Calculated properties

Compound & System & Functional & Remark & Result \\
\hline
2H-phase MoS$_{2}$ (P63/mmc) with 3.12% Nb-for-Mo substitution (dopant concentration 5.8×10²⁰ cm⁻³) & neutral impurities arranged periodically in the bulk layered host, at the pure host's r2SCAN+rVV10 lattice constants & r²SCAN+rVV10 & not checked against measurements & mean Δa/a$_{0}$ (free cell) -0.057 %; c-axis strain ε$_{c}$ for an unconstrained cell -0.687 %; linear strain transverse to c on releasing the cell constraint 0.258 %; fractional lattice constant change divided by dopant number density -0.99 Å3; calculated band gap change due to dopant-induced lattice strain alone -0.041 eV \\
Zn-substituted AlP (F-43m, Al-site dopant fraction 6.25%, dopant concentration 1.5×10²¹ cm⁻³) & periodic arrangement of neutral dopant atoms, cell size and shape as in the undoped r2SCAN bulk & DFT-r2SCAN & not checked against measurements & mean Δa/a$_{0}$ (free cell) -0.038 %; fractional lattice constant change divided by dopant number density -0.25 Å3; calculated band gap change due to dopant-induced lattice strain alone -0.002 eV \\
GaAlAs$_{2}$ (P-4m2) containing 1.4×10²¹ Si atoms/cm³ in place of 12.5% of the Ga atoms & ordered alloy, periodic dopants in charge state q = 0, undoped lattice parameters from r2SCAN & DFT-r2SCAN & not checked against measurements; rough, as the carriers share unlike valleys & mean Δa/a$_{0}$ (free cell) -0.038 %; c-axis strain ε$_{c}$ for an unconstrained cell -0.057 %; linear strain transverse to c on releasing the cell constraint -0.029 %; fractional lattice constant change divided by dopant number density -0.28 Å3; calculated band gap change due to dopant-induced lattice strain alone 0.004 eV \\
2H-phase MoTe$_{2}$ (P63/mmc) with 2.08% Se-for-Te substitution (dopant concentration 5.4×10²⁰ cm⁻³) & neutral impurities arranged periodically in the bulk layered host, at the pure host's r2SCAN+rVV10 lattice constants & r²SCAN+rVV10 & not checked against measurements & mean Δa/a$_{0}$ (free cell) -0.115 %; c-axis strain ε$_{c}$ for an unconstrained cell -0.049 %; linear strain transverse to c on releasing the cell constraint -0.149 %; fractional lattice constant change divided by dopant number density -2.13 Å3; calculated band gap change due to dopant-induced lattice strain alone 0.001 eV \\